r2SCAN ΔSCF on r2SCAN+rVV10 geometries run on a-Al2O3 (7.2 OH/nm²), C atom (bonded to H, C and N; 1.0 Å above the adsorbate-free surface's top heavy atom) of intact adsorbed imidazole, adsorbed at a surface density of 0.90 × 10¹⁴ per cm² (remark: one small patch, and a learned potential made the glass; the surface is metastable, as it has a lower form) finished: C 1s XPS peak position on a binding-energy scale zeroed at the adsorbate-free surface's vacuum level and calibrated with one measured line = 291.47 eV
scalar-relativistic r2SCAN run on isolated neutral Ga–Sr diatomic system, lowest-energy state found, with respect to the isolated atoms (remark: not checked against measurements) finished: energy relative to the separated atoms at R = 2 Å = 3.223 eV, energy relative to the separated atoms at R = 2.2 Å = 1.132 eV, energy relative to the separated atoms at R = 2.4 Å = 0.027 eV, energy relative to the separated atoms at R = 2.6 Å = -0.484 eV
r2SCAN+rVV10 run on NF3 on an otherwise clean Mo(110) surface, molecular adsorbate, areal density 0.89 nm⁻² (remark: at best metastable, as a reacted form is lower in r2SCAN+rVV10) finished: Bader net charge on the adsorbed molecule or its fragments = -0.20 e, work function change upon adsorption = -0.16 eV
RPBE//r2SCAN+rVV10 run on H-covered Si(001)-2×1, with its top two layers of Ge, reaction H* + H* → H2(g) (recombinative desorption) at neighbouring atoms of two dimers in one row (Ge-H and Ge-H), surface cell area 2.36 nm² (remark: not checked against measurements) finished: energy change of reaction, final state = separated products = 1.15 eV, surface reaction energy excluding product desorption = 1.37 eV, desorption energy of the gaseous product = -0.23 eV
TASK run on a Si dangling bond (backed by three Si) near the interface of Al2O3/SiO2 on Si(001), 0.5 Å into the Si from interface 1, the upper (001) face of Si against SiO2 (remark: one site in one model; the same calculation in HSE06 failed its lab check) finished: trap energy ET − EV for the 0/-1 transition, referenced to the Si valence band = 0.50 eV
HSE06 on r2SCAN+rVV10 geometries run on tetragonal HfO2 (P42/nmc) with Ce on 6.25% of cation sites in a layer-by-layer filling of adjacent cation planes normal to the polar phase's c axis, supercell of Hf30Ce2O64, σij = 0 for all components (remark: the same calculation in r2SCAN+rVV10 missed its lab check) finished: energy relative to the polar orthorhombic Pca2_1 phase = 61.8 meV per formula unit
DD-PBE0 run on nitrogen incorporated in place of oxygen in an amorphous oxide of In, Ga and Zn in the atomic ratio 5:1:6, O site originally coordinated by Ga (1.84 Å) and two In (2.06, 2.16 Å), EF at the CBM, referenced to ½N2 and ½O2 (remark: a learned potential made the glass; not checked against measurements, and a related check on crystals missed; a single hole may be bound too weakly; one site in one model) finished: formation energy of the defect in the 0 charge state = 4.65 eV
transition-state theory on ωB97M-V//r2SCAN+rVV10 run on amorphous Si3N4 with 4.3 NH2 and 4.3 NH per nm², reaction [C5H7O2]* + Ti(NMe2)4 → NMe2* + [C5H7O2]Ti(NMe2)3 (Ti(NMe2)4 = tetrakis(dimethylamido)titanium) at a full inhibitor layer of acetylacetone (enol) (bound by Hacac + NH2* → C5H7O2* + NH3; 3.4 per nm²), 1.16 nm² cell, gas at 10 Pa (remark: not checked against measurements; from a constrained structure, not a true saddle; its edge-sharing tetrahedra may be unusually reactive; one patch of a glass that a learned potential made; the slab has a lower form; with estimated vibrations) finished: Ea(from adsorbed state, 250 °C) in the Arrhenius rate law = 5.38 eV, log10 of the first-order rate constant for reaction of the adsorbed species, in s⁻¹, at 250 °C = -41.0, log10 of the reaction probability per impingement at T = 250 °C = -53.0